{"compound": "Ba3SrCa4Sb4", "space_group": "Amm2, #38", "method": "GGA-PBEsol", "isotropic aggregate V_S [km s⁻¹]": 2.216, "Debye temperature from elastic constants [K]": 222.4}
{"compound": "sodium metaantimonite (NaSbO2)", "space_group": "C2/c, #15", "method": "GGA-PBEsol", "isotropic aggregate V_S [km s⁻¹]": 2.167, "Debye temperature from elastic constants [K]": 289.7}
{"compound": "Y2HfTiN2O4", "space_group": "C2, #5", "method": "GGA-PBEsol", "isotropic aggregate V_S [km s⁻¹]": 3.624, "Debye temperature from elastic constants [K]": 524.4}
{"compound": "CrWPt8Pd2", "space_group": "Fmmm, #69", "method": "MACE-MPA-0 (machine-learned potential)", "isotropic aggregate V_S [km s⁻¹]": 2.199, "Debye temperature from elastic constants [K]": 296.0}
{"compound": "Ta10NiIr", "space_group": "P-1, #2", "method": "GGA-PBEsol", "isotropic aggregate V_S [km s⁻¹]": 2.172, "Debye temperature from elastic constants [K]": 283.8}
{"compound": "Ga2Al3P5", "space_group": "C2, #5", "method": "r2SCAN meta-GGA", "isotropic aggregate V_S [km s⁻¹]": 4.210, "Debye temperature from elastic constants [K]": 509.3}
{"compound": "Na2HgBr3Cl", "space_group": "Amm2, #38", "method": "GGA-PBEsol", "isotropic aggregate V_S [km s⁻¹]": 1.354, "Debye temperature from elastic constants [K]": 147.0}
{"compound": "Ag2CuRu", "space_group": "P4mm, #99", "method": "HSE06 hybrid DFT", "isotropic aggregate V_S [km s⁻¹]": 1.943, "Debye temperature from elastic constants [K]": 264.4}